orthorhombic NbRuMo4 (space group #65)
functional: r2SCAN+rVV10+SOC
average DOS within approximately ±0.2 eV of the Fermi level: 0.814 states/eV per atom

trigonal CrTiSiC3 (space group #156), in the unit cell of WTiSiC3
functional: HISS
remark: doubtful
computed energy band gap: 0.63 eV

monoclinic Ba3CoO6 (space group #12)
functional: HSE12s
atomic volume: 15.8 Å³ per atom

orthorhombic Ga2Al2B3P7 (space group #44)
functional: SevenNet-0 (machine-learned potential)
lowest optical-branch frequency at the BZ center (negative for an imaginary mode): 58.93 cm-1

monoclinic Ga2AlAsSe2S (space group #8)
functional: PET-OMAD-S (machine-learned potential)
atomic volume: 23.6 Å³ per atom

W2IrPt (space group Cmmm)
functional: DFT (PBEsol)
enthalpy of formation: -0.25 eV/atom

Ba2YS3 (space group P-3m1)
functional: DFT (PBEsol)
enthalpy of formation: -2.13 eV/atom

orthorhombic Ti3AlB4 (space group #47)
functional: DFT (r2SCAN)
average DOS within approximately ±0.2 eV of the Fermi level: 0.381 states/eV per atom

2H-NbS2 (space group P63/mmc), +2% uniaxial strain along [11-20]
functional: r2SCAN+D3(BJ)
average lateral strain: -0.491 %

cubic MgSnCu4 (space group #216)
functional: DFT (r2SCAN)
average DOS within approximately ±0.2 eV of the Fermi level: 0.140 states/eV per atom
ħω_p (directional average): 4.253 eV
direction-averaged resistivity scaling figure of merit (ρ_0λ): 23.34 10⁻¹⁶ Ω m²

cubic ordered Mg0.25Hg0.75S (space group #215)
functional: TM
harmonic mean of the directional hole effective masses: 0.231 m_e

tetragonal Ga2Te3 (gallium sesquitelluride) (space group #109), (001) plane strained biaxially by +0.75%
functional: DFT (PBEsol)
remark: without LO-TO splitting
ω_max(Γ): 250 cm-1